First-principles data

We ran OFR2 on WC-type tungsten mononitride (+2.25% shear deformation between [0001] and [1-100]) and found that its average DOS within approximately ±0.2 eV of the Fermi level is 0.517 states/eV per atom, its average Fermi velocity is 6.946 10⁵ m/s, its strain energy Es is 1.869 meV atom⁻¹ and its shear component of the stress tensor is 2.628 GPa.
When Ti2VAu [Ama2] is calculated with LDA, the average DOS within approximately ±0.2 eV of the Fermi level is 0.832 states/eV per atom.
We ran LDA on Y2ZnIn [Amm2] and found that its average DOS within approximately ±0.2 eV of the Fermi level is 1.049 states/eV per atom and its average Fermi velocity is 2.679 10⁵ m/s.
When Cr3IrN [Pm-3m] is calculated with r2SCAN-L, the average DOS within approximately ±0.2 eV of the Fermi level is 1.233 states/eV per atom, the spin polarization near the Fermi level is 13.63 % and the largest local magnetic moment (spin contribution) is 0.437 μB.
When IrRu4Ni3 [P2/m] is calculated with vdW-DF3-opt2, the average DOS within approximately ±0.2 eV of the Fermi level is 1.296 states/eV per atom.
We ran LDA on BiAlPAs [Pmm2] and found that its average DOS within approximately ±0.2 eV of the Fermi level is 0.273 states/eV per atom.
We ran HSEsol on Nb4AlC2 [R-3m] and found that its average DOS within approximately ±0.2 eV of the Fermi level is 0.399 states/eV per atom.
When LuNiGa5 [P4/mmm] (under biaxial strain of +1.5% in the (001) plane) is calculated with HSE, the average DOS within approximately ±0.2 eV of the Fermi level is 0.338 states/eV per atom, the strain energy Es is 4.246 meV atom⁻¹ and the ⟨σ∥⟩ (tension positive) is 2.618 GPa.
We ran HSE on PtAu2AgIn2 [R3m] (at 6 GPa) and found that its average DOS within approximately ±0.2 eV of the Fermi level is 0.302 states/eV per atom.
We ran r²SCAN on Mo5Ru3Ni2 [Cm] (at 5 GPa) and found that its average DOS within approximately ±0.2 eV of the Fermi level is 0.882 states/eV per atom.
We ran GGA-PBEsol on Pt3Cu7 [Amm2] and found that its average DOS within approximately ±0.2 eV of the Fermi level is 0.522 states/eV per atom.
When Pd2AgCu3 [P4/mmm] is calculated with BEEF-vdW, the average DOS within approximately ±0.2 eV of the Fermi level is 0.235 states/eV per atom and the relative energy vs. the I4/mmm polymorph is 4.28 meV atom⁻¹.